We ran DFT-HSE06 on a Si vacancy near the interface of SiO2 on 4H-SiC(11-20) (2.2 Å into the 4H-SiC from interface 2, at a site bonded to 4 C) (remark: one site in one model; shallow levels aren't counted; the defect moves or rebonds away from this site; includes a wider rearrangement of the stack) and found that its thermodynamically stable charge state with E_F at the 4H-SiC valence band maximum is 2 e and its defect charge state with the Fermi level at the conduction band edge of 4H-SiC is -1 e.